| Compound | Case | Theory | Remark | Surface-normal component of the infrared intensity per cell [km/mol] |
|---|---|---|---|---|
| α-cristobalite SiO₂(101) with a single-silanol density of 4.9 nm⁻² | band of the antisymmetric C-H stretch of CH3 bonded to O (6 modes per cell) at the reacting site before the step O-Hf(OMe)3* + H2S → O-Hf(OMe)2(SH)* + MeOH (earlier: Hf(OMe)4 monomer binds at O-H and loses OMe as MeOH), 1.6 nm² cell | rev-vdW-DF2 | not checked against measurements | 39 |